{"compound": "GeSi2N4", "space_group": "Cc", "system": "-2.4% uniaxial strain along [010]", "method": "GFN1-xTB (tight binding)", "calculated smallest direct gap [eV]": 3.809}